Computed values

the (100) α-niobium(IV) oxide surface was studied in r²SCAN, where its r2SCAN-calculated energy of nondissociative adsorption of CH$_4$ equals -0.22 eV.

orthorhombic Re$_3$InAs$_5$Te (Fmm2, #42) was studied in r2SCAN+rVV10, where its shear modulus equals 103 GPa and its E-modulus equals 255 GPa.

Within r²SCAN, the (010) orthorhombic SrSc$_2$Os surface (Cmcm, #63) is found to have a surface energy per unit area of 0.37 J m-2.

Within r²SCAN, GeAs2O5 (Pbcn) is found to have a formation energy from the elements of -1.33 eV atom⁻¹.